Computed values

At the r2SCAN meta-GGA level, the (010) Sr2N2Cl surface (space group C2/c, monoclinic) (6.1 Å film) shows a mean nearest-neighbour distance of 2.095 angstrom, a distance between the top and bottom atomic planes of the slab of 4.650 angstrom and a shortest interatomic contact of 1.284 angstrom.